DFT results

rearranged form of bare β-Si3N4(0001), recoil ejection of Si from the surface, kick 50° from the outward normal at a random open azimuth to the Si atom, which has 3 Si-N bonds to the surface and lies 0.66 Å below the highest atom, 1.50 nm² cell at 0 K, one trajectory after a recoil of 22.33 eV, the departing fragment being the kicked atoms with any ligands that hung on them, less any that have broken away | r²SCAN molecular dynamics | total on-site magnetic moment of the departing fragment's atoms at 60.52 fs 0.01 μ_B | total on-site magnetic moment of the departing fragment's atoms at 71.24 fs 0.00 μ_B | total on-site magnetic moment of the departing fragment's atoms at 99.06 fs 0.09 μ_B
Si(100)-(2×1) surface with every surface dimer terminated by one Cl per atom, etch step Cl(g) → Cl (on its neighbour Si), with the surface's C-Si (the named bond) parted (the first reaction of Cl• near the C-Si dimer bond of (*Si)2(*SiCl)CCl; C in place of the reacting Si atom), 1.18 nm² surface cell | HSE06-D3(BJ)//r²SCAN+rVV10 (remark: this method missed its lab check on barriers; another bond may react more easily; its electronic state is in doubt; semilocal DFT tends to lower or remove radicals' barriers; the etchant has already bound at the start; the saddle covers only part of the step; the saddle may be that of another motion) | reverse activation energy 2.10 eV
amorphous In-Ga-Zn oxide (In:Ga:Zn = 2:1:1), metal with a share of the trapped electrons at an O vacancy holding one H (charge -1; with two electrons trapped on metals) | HSE06 ΔSCF on r²SCAN geometries (remark: not checked against measurements; a learned potential made the glass; most sites may ionize in a larger cell; some sites aren't minima in HSE06; some sites include a lasting rearrangement of the glass; most sites are probably less stable than at charge +1) | 1σ scatter in ΔE_B(Ga 2p) over 21 sites where the atom is Ga 0.26 eV | 1σ scatter in ΔE_B(In 3d) over 33 sites where the atom is In 0.22 eV | 1σ scatter in ΔE_B(Zn 2p) over 5 sites where the atom is Zn 0.29 eV
α-cristobalite SiO2(101) with 4.9 single silanols per nm², reaction O-W(NtBu)2(NMe2)* + NH2 → O-W(NtBu)2(NMeCH2)* + NH3 (hydrogen abstraction by a radical; following O-H* + W(NtBu)2(NMe2)2 → O-W(NtBu)2(NMe2)* + HNMe2; the grafted W is bonded to one O of the surface), 1.63 nm² cell | transition-state theory on HSE06-D3(BJ)//r²SCAN+rVV10 (remark: not checked against measurements; depends by tenths of an eV on whether the radical is hydrogen-bonded; depends on whether the radical takes a hydrogen bond) | log10 of the pseudo-first-order rate constant (s⁻¹) for reaction of a free site with the gas at 1 Torr and 100 °C 3.3 | log10 of the pseudo-first-order rate constant (s⁻¹) for reaction of a free site with the gas at 1 Torr and 200 °C 3.3 | log10 of the pseudo-first-order rate constant (s⁻¹) for reaction of a free site with the gas at 1 Torr and 300 °C 3.4 | log10 of the pseudo-first-order rate constant (s⁻¹) for reaction of a free site with the gas at 1 Torr and 400 °C 3.5 | log10(k/s⁻¹) from the adsorbed state at 100 °C 10.2 | log10(k/s⁻¹) from the adsorbed state at 200 °C 10.6